Formula  Case  Theory  Remark  Result
α-cristobalite SiO2(101) with 4.9 single silanols per nm²  band of the torsion of OH bonded to Si (one mode per cell) at the reacting site before the step Hf-O-H* + HfCl4 → Hf-O-HfCl3* + HCl (earlier: HfCl4 binds at O-H and loses Cl as HCl, then H2O replaces the grafted group's Cl with OH, releasing HCl (three times)), 1.6 nm² cell  PBEsol  not checked against measurements  infrared band strength per cell for out-of-plane polarisation 13 km/mol
amorphous InGaZnO₄ surface with 6.9 OH groups per nm²  band of the symmetric N-C stretch of CH2 bonded to C and N (mixed with the C-C stretch of CH3 bonded to C; rock of CH3 bonded to C; the higher in wavenumber of 2 such; one mode per cell) at the reacting site before the step O-H* + O-SiH2(NEt2)* → (O)2SiH2* + HNEt2 (earlier: SiH2(NEt2)2 binds at O-H and loses NEt2 as HNEt2), 1.2 nm² per periodic cell  PBEsol  not checked against measurements; one small patch, and a learned potential made the glass  infrared band strength per cell for out-of-plane polarisation 12 km/mol
bare β-Si3N4(0001)  band of the antisymmetric N-C stretch of CH3 bonded to N (mixed with the rock of CH3 bonded to N; one mode per cell) at the reacting site after the step SiMe3(NMe2) → SiMe3* + NMe2*, 1.5 nm² cell  r²SCAN+rVV10  not checked against measurements; the product may have lower forms  infrared band strength per cell for out-of-plane polarisation 0.1 km/mol
Si(100)-(2×1), with one H on each dimer atom  band of the C-H stretch of CH bonded to two C (4 modes per cell) at the reacting site after the step Si-H* + CoCp2 → Si-C5H5* + CoH(C5H5), 1.2 nm² cell  PBEsol  not checked against measurements; the product may have lower forms; rough, from few k-points  infrared intensity per cell, sum of the two in-plane polarizations 19 km/mol
hydroxylated α-Al2O3(0001), with 15.3 bridging OH per nm²  band of the antisymmetric C-H stretch of CH3 bonded to Si (6 modes per cell) at the reacting site before the step O-SiMe3* + TiCl4 → O-TiCl3* + SiMe3Cl (earlier: SiMe3(NMe2) binds at O-H and loses NMe2 as HNMe2), 1.4 nm² cell  PBEsol  not checked against measurements  infrared band strength per cell for out-of-plane polarisation 20 km/mol